Computed values

r²SCAN+rVV10 run on short-circuited IrO2(100)/Pca2_1-Hf0.5Zr0.5O2(001)/IrO2(100) heterostructure with each electrode terminated by its O plane, 8 cation planes thick, ordered alloy, rutile IrO2 strained to fit the film, abrupt single-domain model, polarization counted from cubic fluorite, with 1/2 O removed and 1/2 F added for each outermost cation at its top interface, polarized away from the top interface, at the interface that the polarization points away from (remark: not checked against measurements; the film reconstructed here) finished: interfacial O–Ir contact density (O in the film, Ir in the electrode) = 3.8 per nm², minimum d(O–Ir) across the interface (film O, electrode Ir) = 1.99 Å, average O(film)–Ir(electrode) contact distance = 2.00 Å, interfacial F–Ir contact density (F in the film, Ir in the electrode) = 3.8 per nm², minimum d(F–Ir) across the interface (film F, electrode Ir) = 1.99 Å, average F(film)–Ir(electrode) contact distance = 2.04 Å
r²SCAN+rVV10 run on metal-ferroelectric-metal stack of (001)-oriented P4mm PbZr0.5Ti0.5O3 and Ir(001) electrodes at zero bias, 17 cation planes thick, ending in (Zr,Ti)O2, ordered alloy, fcc Ir strained to fit the film, abrupt single-domain model, at the interface that the polarization points toward (remark: not checked against measurements) finished: interfacial O–Ir contact density (O in the film, Ir in the electrode) = 12.6 per nm², minimum d(O–Ir) across the interface (film O, electrode Ir) = 2.23 Å, average O(film)–Ir(electrode) contact distance = 2.23 Å, interfacial Ti–Ir contact density (Ti in the film, Ir in the electrode) = 12.6 per nm², minimum d(Ti–Ir) across the interface (film Ti, electrode Ir) = 2.72 Å, average Ti(film)–Ir(electrode) contact distance = 2.72 Å